DFT results

compound & space group & case & functional & remark & result \\
\hline
Al(N(CH3)2)Cl adsorbed on Al-terminated D023-ZrAl3(110) & - & - & optB88-vdW//rev-vdW-DF2 & the same calculation in rev-vdW-DF2 missed its lab check & E$_{form}$ (ref. Al(s), CH$_4$(g), NH$_3$(g), HCl(g), H$_2$(g)) -1.60 eV \\
SiH3SiHSiH3 adsorbed on Co/Si-terminated CoSi(100) precovered with 8.5 Cl per nm² & - & 1.17 nm² cell & optB88-vdW//rev-vdW-DF2 & the same calculation in rev-vdW-DF2 missed its lab check on clean surfaces; the surface itself rearranges; the layer rearranges into a higher form than its reference, and a lower one may exist & E$_{form}$ using SiH$_4$ gas and H$_2$ gas as references 0.50 eV; change in adsorbate binding energy from the clean surface (positive = weakened, negative = strengthened) 3.57 eV \\
germanium on the silicon site near the interface of a-SiO$_2$ on a-InGaZnO$_4$ & - & 5.7 Å into the amorphous SiO2 from interface 2, at a site bonded to 4 O, Fermi level at the VBM of amorphous InGaZnO4, against Ge and Si & r2SCAN & one site in one model; not checked against measurements & formation energy of the defect with charge q = 0 3.93 eV \\
CF$_3$C(O)$_2$CC(CF$_3$)O/Rh(100) & - & - & r²SCAN+rVV10//rev-vdW-DF2 & the same calculation in rev-vdW-DF2 missed its lab check & ΔE$_f$ [H$_2$O(g)/CH$_4$(g)/HF(g)/H$_2$(g) reference] 9.47 eV \\
CH$_3$CHI adsorbed on Ru(0001) with a precoverage of 9.8 CO nm⁻² & - & 1.02 nm² cell & optB88-vdW//rev-vdW-DF2 & the same calculation in rev-vdW-DF2 missed its lab check on clean surfaces; an adsorbed state may be short-lived & reaction energy to form it from the gases CH$_4$, HI and H$_2$ 1.15 eV; change in adsorbate binding energy from the clean surface (positive = weakened, negative = strengthened) -0.85 eV \\
Ir(PF$_3$) on Si-terminated IrSi(011) (cell axes b < a < c) pre-covered with 10.2 P/nm² & - & 1.57 nm² cell & r²SCAN+rVV10//rev-vdW-DF2 & the same calculation in rev-vdW-DF2 missed its lab check on clean surfaces & formation energy relative to Ir(s), HF(g), PH$_3$(g) and H$_2$(g) -3.17 eV; change in adsorbate binding energy from the clean surface (positive = weakened, negative = strengthened) -0.41 eV \\
F on O's site in amorphous InGaZnO4 of low density (4.75 g/cm³) & - & at an O site originally bonded to Ga at 1.88 Å, Zn at 2.01 Å, In at 2.26 Å, In at 2.45 Å, Fermi level at the conduction band minimum, against ½F2 and ½O2 & DD-PBE0 & a learned potential made the glass; not checked against measurements; one site in one model; includes a lasting rearrangement of the glass & formation energy at charge +1 -0.39 eV \\
CH$_3$C(CH$_2$)NC(CH$_3$)NCH(CH$_2$)CH$_2$(ads) on NiAl(100) with Al termination & - & - & rev-vdW-DF2 & this method missed its lab check & reaction energy to form it from the gases CH$_4$, NH$_3$ and H$_2$ 4.48 eV \\
ZrC & Fm-3m & neutral Zr vacancy, rich limits set by the pure elements or spontaneous vacancies, ignoring other compounds & r2SCAN & not checked against measurements; a lower resting form isn't counted; the vacancy reconstructs & defect formation energy (Zr-rich) 7.27 eV; defect formation energy (C-rich) 6.13 eV \\
V_Si near the interface of SiO$_2$ on the 4H polytype of SiC, (1$\bar{1}$00) face & - & 2.8 Å into the 4H-SiC from interface 1, at a site bonded to 4 C, Fermi level at the VBM of 4H-SiC, against Si & HSE06 & one site in one model; not checked against measurements & formation energy of the defect with charge q = -1 9.42 eV; formation energy of the defect with charge q = -2 11.70 eV; formation energy of the defect with charge q = -3 14.59 eV; formation energy of the defect with charge q = -4 18.11 eV \\
SiHI$_2$ on Si-terminated Mo$_3$Si(110) with 5.9 I atoms per nm² preadsorbed & - & 1.35 nm² cell & r²SCAN+rVV10//rev-vdW-DF2 & the same calculation in rev-vdW-DF2 missed its lab check on clean surfaces; the layer rearranges into a higher form than its reference, and a lower one may exist & reaction energy to form it from the gases HI, SiH$_4$ and H$_2$ -1.05 eV \\
oxygen vacancy in amorphous indium–germanium oxide (In:Ge atomic ratio 5:1) & - & mean over sites, Fermi level at the conduction band minimum, against ½O2 & r2SCAN & a learned potential made the glass; not checked against measurements & formation energy at charge +2 2.16 eV \\
CC(O)CHC(CF)O on the (001) face of Al/Cu-terminated η2-CuAl in the b < c < a setting & - & - & optB88-vdW//rev-vdW-DF2 & the same calculation in rev-vdW-DF2 missed its lab check; the surface itself rearranges; some starts fell apart, so it may be short-lived & ΔE$_f$ [CH$_4$(g)/H$_2$O(g)/HF(g)/H$_2$(g) reference] 6.59 eV \\
O adatom on O-precovered (12.1 per nm²), Si-terminated tetragonal WSi$_2$(112) & - & 1.24 nm² cell & r²SCAN+rVV10//rev-vdW-DF2 & the same calculation in rev-vdW-DF2 missed its lab check on clean surfaces; the surface itself rearranges; the layer rearranges into a higher form than its reference, and a lower one may exist; may include a further rebuilding of the surface & E$_{form}$ using H$_2$O gas and H$_2$ gas as references -1.16 eV; change in adsorbate binding energy from the clean surface (positive = weakened, negative = strengthened) -0.09 eV \\
SiCl$_2$CH$_3$ surface species on tetragonal MoSi$_2$(110) with Mo and Si in the outermost layer & - & - & RPBE//rev-vdW-DF2 & the same calculation in rev-vdW-DF2 missed its lab check & ΔE$_f$ [CH$_4$(g)/SiH$_4$(g)/HCl(g)/H$_2$(g) reference] -1.51 eV \\
interstitial H near the interface of amorphous Al2O3 on SnO(001) & - & 5.3 Å into the SnO from interface 2, bonded to 1 O at charge +1, bonded to 2 Sn at charge -1, Fermi level at the VBM of SnO, against H2 molecules & r²SCAN+rVV10 & one site in one model; not checked against measurements & formation energy of the defect with charge q = +1 1.05 eV; formation energy of the defect with charge q = 0 1.47 eV; formation energy of the defect with charge q = -1 1.59 eV \\